DFT results

When Co on Hf's site in HfZrO4 [Pc] (polar orthorhombic phase, Hf and Zr in alternate (001) planes, charge -3, spin 1, about C1 symmetry, nucleus: O with 2 Zr at 1.97 to 2.04 Å, 1 Co at 2.02 Å and 1 Hf at 2.88 Å, 2.02 Å from the atom with the most spin) is calculated with r2SCAN on HSE06 geometries, the spin density integrated over the atom's Voronoi cell is 0.013 electrons.
When a Si–Si defect pair (Si_Hf–Si_Hf) in HfSiO4 [No. 141] (charge +3, spin 3/2, about C1 symmetry, nucleus: Si with 4 O at 1.60 to 1.70 Å, 1.7 Å from the atom with the most spin) is calculated with PBEsol on HSE06 geometries, the spin density integrated over the atom's Voronoi cell is -0.008 electrons.